CsCuGeSe3 [P4cc, No. 103]
functional: HSE06
heat of formation: -0.67 eV/atom

Ge2Sb2Te3 [R-3m, No. 166]
functional: r2SCAN+rVV10
heat of formation: 0.00 eV/atom

Ba2OS [Pmmn, No. 59]
functional: r2SCAN+rVV10
heat of formation: -2.57 eV/atom

Ca2TeF2 [P-3m1, No. 164]
functional: r2SCAN
heat of formation: -3.18 eV/atom

VMn2Co3Ge2P [Amm2, No. 38]
functional: r2SCAN
heat of formation: -0.38 eV/atom

MgMnGe2O6 [R3, No. 146]
functional: r2SCAN+U
heat of formation: -2.21 eV/atom

Rb4ZnP2 (rubidium zinc phosphide) [R-3m, No. 166]
functional: HSE06
heat of formation: -0.40 eV/atom

AgGeSbSe3 [P21/c]
functional: r2SCAN
heat of formation: -0.19 eV/atom

GaAlAsP [R3m, No. 160]
functional: HSE06
heat of formation: -0.56 eV/atom

Ti2MoC3 (titanium molybdenum carbide) [P63/mmc, No. 194]
functional: r2SCAN
heat of formation: -0.76 eV/atom

Sc2Pd4PbGe (scandium palladium lead germanide) [P4/mmm, No. 123]
functional: r2SCAN
heat of formation: -0.74 eV/atom

intermetallic RuGa2Al [P42/mnm, No. 136]
functional: r2SCAN
heat of formation: -0.40 eV/atom